r2SCAN meta-GGA gives an interstitial O2 molecule in amorphous InGaZnO4 (cooled at 3 K/ps) (at a site beside a void where it rests at charge 0 as a triplet O2 molecule, with O bonded to no metal, and O bonded to no metal) (remark: a learned potential made the glass; not checked against measurements, and a related check on crystals missed; one site in one model) a (2-/0) transition level below the conduction band of 0.40 eV, a (-/0) acceptor level below the conduction band of 0.27 eV and a (2-/-) double acceptor level below the conduction band of 0.52 eV. HSE06 hybrid DFT gives H_i in a-In-Ga-Zn-O (In:Ga:Zn = 1:1:2) (162-atom supercell, sample 2) (remark: a learned potential made the glass; not checked against measurements; the RPA puts such levels lower in energy) an E_c − E(+1/-1) between the ground-state sites of the two charge states (q = -1: hydride only) of -0.55 eV and a depth of the thermodynamic transition level ε(+1/-1) below the CBM, using the most stable site for each charge of -0.13 eV.